Calculated properties

* O at an interstitial site in amorphous InGaZnO4 formed by cooling at 3 K/ps, site forming a peroxide in charge state 0, one O bonded to two Ga (1.93 and 1.94 Å), the other to In (2.25 Å) and Zn (2.38 Å): r²SCAN (remark: a learned potential made the glass; not checked against measurements, and a related check on crystals missed; the RPA puts such levels lower in energy; one site in one model) transition level ε(0/−2) measured down from the CBM 0.61 eV